HISS predicts that As_Ga near the Al2O3/GaAs(001) interface with As termination of the GaAs (8.1 Å into the GaAs from interface 2, the lower As-terminated (001) face of GaAs against Al2O3, at a site bonded to 4 As) (remark: one site in one model; shallow levels aren't counted) has a stable charge state at the VBM of GaAs of 2 e and a favored charge state under n-type-limit conditions, EF = EC of GaAs of 0.00 e.